DFT results

Cd3HgS2Se2 in Pmm2 | DFT-PBEsol | G_VRH 15.93 GPa | modulus of elasticity (Hill average) 43.67 GPa | Voigt-Reuss-Hill Poisson ratio ν_VRH 0.371 | vL (polycrystal) 3.610 km s⁻¹ | transverse acoustic velocity vT in polycrystalline form 1.637 km s⁻¹ | elastic Debye temperature θD 184.2 K